Calculated properties

half-Heusler NbCoGe, W at the Nb position, substitution level 1/8
functional: HSE06
calculated widest gap in the density of states around EF: 1.524 eV
calculated HOMO-LUMO energy gap ΔEHL: 0.000 eV

tetradymite-type Bi2Te2Se
functional: optB88-vdW
calculated widest gap in the density of states around EF: 0.270 eV
calculated HOMO-LUMO energy gap ΔEHL: 0.270 eV
observed: band gap 0.3 eV

MnCo4 [I4/m]
functional: HISS
DOS within ~0.2 eV of EF: 0.319 states/eV per atom
spin polarisation in the vicinity of the Fermi level: -38.37 %
maximum site-projected spin moment: 3.990 Bohr magnetons

Al3 Co1 Cu2 Li2 Zr1 [Amm2]
functional: HSE06
calculated bandgap energy: 0.00 eV

ordered In0.2Ga0.8As0.4Sb0.6 [Cm], Se at the Sb position (next to 4 Ga), substitution level 1/9
functional: r2SCAN
calculated HOMO-LUMO energy gap ΔEHL: 0.000 eV

ordered Cs1.5K0.5In3 [I-4m2]
functional: r²SCANh+SOC
calculated bandgap energy: 0.47 eV

Co1 Ga4 Ru2 Sc1 [R-3m], (11-20) surface plane, t_film = 10.6 Å
functional: r²SCAN+rVV10
DOS within ~0.2 eV of EF: 0.542 states/eV per atom

MgZn2O3 [Amm2], Fe substituting for Zn (site 3 of 4), 1 in 8
functional: vdW-DF
net spin magnetic moment per cell: 4.062 Bohr magnetons
maximum site-projected spin moment: 3.571 Bohr magnetons

rock-salt SnSe [Fm-3m], Cr substituting for Sn, 1 in 16
functional: HSE06
remark: doubtful: it includes the strain energy of another functional's geometry
energy of substitution: -0.07 eV

O16 Ti1 V7 [P1]
functional: BEEF-vdW
maximum site-projected spin moment: 1.080 Bohr magnetons

La2 P4 Pt3 Ru1 [P-4m2], Sc at the La position, substitution level 1/8
functional: r2SCAN
a: 4.232 Å
length of lattice vector c: 9.733 Å
average nearest-neighbor distance at the 18-coordinate dopant site: 3.238 Å
change in average atomic volume: -1.118 %

Co10 Cu1 Ni1 [P3m1]
functional: PBEsol
enthalpy of formation: 0.02 eV/atom

InAl7P6As2 [Cm], S substituting for As (site 1 of 2), 1 in 4
functional: r²SCAN+D3(BJ)
remark: doubtful
net spin magnetic moment per cell: 0.332 Bohr magnetons
maximum site-projected spin moment: 0.013 Bohr magnetons

S6 Sn1 Ti1 V1 [R3], atomically thin sheet, 1L nanosheet
functional: vdW-DF3-opt1
remark: doubtful
work function: 5.99 eV

Pu2Pt [Pnma], (010) surface, 8.2 Å film
functional: LDA
work function: 3.07 eV

Ag4 Ga5 Zn2 [C2/m], (001) surface plane, t_film = 18.9 Å
functional: r2SCAN
work function: 4.40 eV

Ag1 Ge1 In1 Se4 [I-4], neutral vacant In site, 35-atom host supercell
functional: TPSSh
calculated HOMO-LUMO energy gap ΔEHL: 0.895 eV
net spin magnetic moment per cell: 1 Bohr magnetons
maximum site-projected spin moment: 0.271 Bohr magnetons

Co3 Fe1 Pd2 [P3m1], (11-20) surface plane, t_film = 7.8 Å
functional: PBEsol
DOS within ~0.2 eV of EF: 0.949 states/eV per atom
spin polarisation in the vicinity of the Fermi level: -70.56 %
maximum site-projected spin moment: 2.985 Bohr magnetons

Hf2 S8 Ta1 Zr1 [Cm], Se at the S position (site 6 of 8), substitution level 1/16
functional: rVV10
DOS within ~0.4 eV of EF: 0.304 states/eV per atom

Hg7Se3Te4 [Cm], neutral Hg vacancy (site 1 of 7), 42-atom cell, from the pure elements
functional: PET-OMat-S (machine-learned potential)
E_form: 1.47 eV

MgTaPt2 [P4/mmm]
functional: PBEsol
single-crystal elastic constant C13: 129.2 GPa
single-crystal elastic constant C33: 246.9 GPa
single-crystal elastic constant C44: 118.7 GPa
Poisson's ratio (Voigt–Reuss–Hill average): 0.272
speed of sound (longitudinal, polycrystalline): 4.409 km s⁻¹
polycrystalline shear wave velocity: 2.467 km s⁻¹

Br1 F2 K3 [Immm], (100) surface plane, t_film = 6.4 Å
functional: HSEsol
EA: 1.16 eV

Pd2ZnIn2 [P4/mbm], (100) surface, 3.4 Å film
functional: r2SCAN
DOS within ~0.2 eV of EF: 0.541 states/eV per atom

S1 Se1 W1 [Pnma], atomically thin sheet, 1L nanosheet
functional: r2SCAN
remark: doubtful: it includes the strain energy of another functional's geometry
enthalpy of formation: -0.76 eV/atom